Simulation summary

reaction Rh(cod)(Cp)* → Rh(cyclo[CCHCHCHCH])(cod)* + H* on Rh(211) precovered with 7.9 O per nm², 1.78 nm² cell, cod: 1,5-cyclooctadiene by rev-vdW-DF2 (remark: the surface itself rearranges; the layer rearranges into a higher form than its reference, and a lower one may exist) -> C-H distance in the transition state (breaking bond) 1.61 Å, magnitude of the transition state's imaginary frequency (rigid slab) 755 cm-1, net Bader charge on the adsorbate in the transition state 0.24 e, zero-point correction to the forward barrier -0.19 eV
surface reaction CH(ads) + O(ads) → OH(ads) + C(ads) on Ir(100) by rev-vdW-DF2 -> C-H distance in the transition state (breaking bond) 1.31 Å, H-O distance in the transition state (forming bond) 1.27 Å, magnitude of the transition state's imaginary frequency (rigid slab) 1364 cm-1, net Bader charge on the adsorbate in the transition state -0.86 e, zero-point correction to the forward barrier -0.10 eV
reaction MoO2(acac)2* → MoO2(CH3C(O)CC(CH3)O)(acac)* + H* on Mo(110) precovered with 9.1 CO per nm², 1.75 nm² cell, acac: acetylacetonate by rev-vdW-DF2 -> C-H distance in the transition state (breaking bond) 1.64 Å, magnitude of the transition state's imaginary frequency (rigid slab) 878 cm-1, net Bader charge on the adsorbate in the transition state -1.99 e, zero-point correction to the forward barrier -0.21 eV